First-principles data

formula & case & theory & result \\
\hline
first transition state in the aqueous cleavage of the Ti-O bond of TiF3-OSi(OH)3 (a cluster model of a silicate of Ti) by F⁻ & 3 further explicit waters, etchant at 1 mol/L, a path on which the metal first binds the new group; at this point: Ti-F forms and 2 H transfers & ωB97M-V/SMD//B3LYP-D4 & Wiberg bond order (WBO) of the titanium–oxygen bond to the leaving group 0.56; IAO partial charge of the central Ti 1.59 e; leaving-oxygen IAO charge -0.99 e; WBI(Ti–F, forming) 0.22 \\
first transition state in the aqueous cleavage of the Ti-O bond of Ti(OH)3-OTi(OH)3 (a cluster model of TiO2) by NH2OH (by its O) & 3 further explicit waters, etchant at 1 mol/L, a path on which the metal first binds the new group; at this point: Ti-O forms and H transfer & ωB97M-V/SMD//B3LYP-D4 & Wiberg bond order (WBO) of the titanium–oxygen bond to the leaving group 1.18; IAO partial charge of the central Ti 1.47 e; leaving-oxygen IAO charge -0.78 e; WBI(Ti–O, forming) 0.12 \\